Calculated properties

Q: What does r2SCAN on r2SCAN+rVV10 geometries give for a surface W atom (bonded to 10 W, and to Cl of the adsorbate; level with the adsorbate-free surface's top heavy atom; one of 3 alike) beside the adsorbed product of the step AlCl3 → AlCl2* + Cl* on adsorbate-free W(110) (surface concentration Γ = 0.88 nm⁻²) (remark: the product may have lower forms)?
A: The ground-state partial charge on W from Bader analysis is 0.13 e, the net Bader charge of the core-ionized tungsten atom, core-hole charge included is -0.42 e and the highest minus lowest initial-state W 4f7/2 core-level shift (CLS) among like atoms is 0.08 eV.